SevenNet-l3i5+D3(BJ) (machine-learned potential) predicts that pyrite-type GeN2 (space group Pa-3) (+1.5% biaxial strain in the (001) plane, other dimensions held) has an E_strain of 6.736 meV atom⁻¹ and an average of the two in-plane principal stresses (tension taken as positive) of 7.738 GPa.